Calculated properties

- Cu3NbO8Ta in P1: DFT-r2SCAN hole mass mh at 4 degrees from [1−1−1] 3.7 m_e, hole mass mh at 22 degrees from [11−1] 8.0 m_e, hole mass mh at 23 degrees from [1−11] 10 m_e